We ran HSE on near-interfacial V_O defect with one H atom added, a-SiO2 on a-InGaZnO4 (in the amorphous SiO2, 5.6 Å away from interface 2) (remark: one site in one model; the passivant doesn't stay bonded at the defect) and found that its net spin moment (charge state +3) is 0.00 μB, its length of the H atom's shortest bond, to O (charge state +3) is 0.995 Å and its intrinsic atomic orbital (IAO) charge of the H atom (charge state +3) is 0.42 e.
We ran HSE on a P vacancy near the interface of HfO2 on In-terminated InP(001) (2.0 Å into the InP from interface 2, the lower cation-terminated (001) face of InP against HfO2, at a site bonded to 4 In) (remark: one site in one model) and found that its net spin moment (charge state 0) is 1 μB, its shortest distance across the vacancy, In-In (charge state 0) is 3.17 Å and its largest Hirshfeld spin of one atom, on In (charge state 0) is 0.37 μB.
When C on Si's site with added H near the interface of pseudomorphic Si0.75Ge0.25 on Si(001) (z = 3.4 Å into Si, with z = 0 at interface 1) is calculated with HSE (remark: one site in one model), the net spin moment (charge state +1) is 0.00 μB.
We ran HSE on an O vacancy near the SiO2/strained-Si0.75Ge0.25(001) interface, strain set by Si (layer: amorphous SiO2, distance from interface 1: 0.4 Å, bonded atoms: 2 Si) (remark: one site in one model) and found that its net spin moment (charge state +2) is 0.00 μB and its shortest distance across the vacancy, Si-Si (charge state +2) is 4.26 Å.
We ran HSE on yttrium substituting for aluminum near the interface of amorphous Al2O3 on amorphous InGa3Zn2O8 (layer: amorphous InGa3Zn2O8, distance from interface 1: 0.2 Å, bonded atoms: 5 O) (remark: one site in one model) and found that its net spin moment (charge state 0) is 0.00 μB, its length of the Y atom's shortest bond, to O (charge state 0) is 2.109 Å and its intrinsic atomic orbital (IAO) charge of the Y atom (charge state 0) is 1.26 e.
We ran HSE on O_i point defect near the interface of a-Hf0.5Zr0.5O2 on a-SiO2 (5.8 Å from interface 2 in a-Hf0.5Zr0.5O2, bonded to 2 O for q = +2 and to 1 Hf + 2 Zr for q = -2) (remark: one site in one model; the defect moves or rebonds away from this site; its depth differs with its charge) and found that its net spin moment (charge state -2) is 0.00 μB, its length of the O atom's shortest bond, to Zr (charge state -2) is 1.961 Å and its intrinsic atomic orbital (IAO) charge of the O atom (charge state -2) is -0.77 e.
When a Si vacancy near the interface of nitrided SiO2 on the polar faces of 4H-SiC (0.6 Å into the 4H-SiC from interface 1, the Si face, (0001), of 4H-SiC against nitrided SiO2, at a site bonded to 3 C + 1 N) is calculated with HSE (remark: one site in one model; the defect moves or rebonds away from this site), the net spin moment (charge state 0) is 0.00 μB and the shortest distance across the vacancy, N-C (charge state 0) is 1.36 Å.
We ran HSE on a complex of one oxygen vacancy and 2 hydrogen atoms near the interface of orthorhombic-phase HfO2(100) on amorphous SiO2 (within orthorhombic-phase HfO2 at a distance of 0.7 Å from interface 1) (remark: one site in one model) and found that its net spin moment (charge state 0) is 0.00 μB.
When O interstitial near the interface between Al2O3 and Ga-terminated GaAs(001) (1.0 Å into the amorphous Al2O3 from interface 2, the lower cation-terminated (001) face of GaAs against Al2O3, bonded to 1 Al + 2 Ga at charge +2, bonded to 1 Al + 2 Ga at charge -2) is calculated with HSE (remark: one site in one model; the defect moves or rebonds away from this site; its depth differs with its charge), the net spin moment (charge state +2) is 0.00 μB, the length of the O atom's shortest bond, to Al (charge state +2) is 1.748 Å and the intrinsic atomic orbital (IAO) charge of the O atom (charge state +2) is -0.81 e.
When a Si dangling bond (backed by three N) with As in place of the Si near the interface of Si3N4 on the polar faces of Al0.25Ga0.75N (1.0 Å into the amorphous Si3N4 from interface 2, the N face, (000-1), of Al0.25Ga0.75N against Si3N4) is calculated with HSE (remark: one site in one model), the net spin moment (charge state +1) is 1 μB, the length of the As atom's shortest bond, to N (charge state +1) is 1.823 Å, the intrinsic atomic orbital (IAO) charge of the As atom (charge state +1) is 1.02 e and the largest Hirshfeld spin of one atom, on N (charge state +1) is 0.67 μB.
We ran HSE on a Si dangling bond (backed by one Ge, one O and one Si) with added H near the interface of SiO2 on Si0.5Ge0.5(001) strained to Si (0.7 Å from interface 2 on the Si0.5Ge0.5 side) (remark: one site in one model) and found that its net spin moment (charge state 0) is 0.00 μB.
When O_i point defect near the interface of a-Al2O3 on a-InGaZnO4 (on the a-Al2O3 side, 0.9 Å from interface 2, bonds: 2 O at charge +2, 3 Al at charge -2) is calculated with HSE (remark: one site in one model; its depth differs with its charge), the net spin moment (charge state +2) is 0.00 μB, the length of the O atom's shortest bond, to O (charge state +2) is 1.362 Å and the intrinsic atomic orbital (IAO) charge of the O atom (charge state +2) is 0.04 e.
When O-site N with added H close to the a-HfO2/a-InGa3Zn2O8 interface (in the amorphous InGa3Zn2O8, 0.6 Å away from interface 1) is calculated with HSE (remark: one site in one model; the passivant doesn't stay bonded at the defect), the net spin moment (charge state +2) is 0.00 μB.
When the Ga vacancy plus 2 H near the interface of Al2O3 on GaN(0001) (Al2O3/GaN interface 1, gallium-polar (0001) orientation of the GaN, 0.8 Å into the GaN) is calculated with HSE (remark: one site in one model), the net spin moment (charge state +4) is 1 μB and the largest Hirshfeld spin of one atom, on N (charge state +4) is 0.50 μB.
When one F atom on free-standing graphene with a six-atom hole (one ring) whose 6 rim atoms each carry one F (TS geometry for crossing the membrane) is calculated with r²SCAN+rVV10 (remark: changing places with one of the sheet's atoms may be far easier; changing places with one of the sheet's atoms is probably far easier; the spin state depends on the k-mesh), the net spin moment is 1 μB.
When a Si vacancy near the interface of Al2O3 on Si(001) (8.6 Å into the Si from interface 1, the upper (001) face of Si against Al2O3, at a site bonded to 4 Si) is calculated with HSE (remark: one site in one model), the net spin moment (charge state -2) is 0.00 μB and the shortest distance across the vacancy, Si-Si (charge state -2) is 2.60 Å.